First-principles data

1. Ta3SeI4Br3 (P63mc), interstitial H: r2SCAN+rVV10, against HSE06's band edges position of the defect's donor level below E_CBM 1.10 eV, acceptor level above the VBM 1.28 eV, ionisation energy of the defect's deepest level with respect to the closer band edge 0.46 eV
2. Sc₂C (P3̄m1), (0001) surface plane: r²SCAN (remark: on (0001), nearest to Sc) ΔE‡_diss from H₂(g) (r²SCAN) 0.03 eV, r²SCAN transition state energy for dissociative chemisorption of H₂ 0.03 eV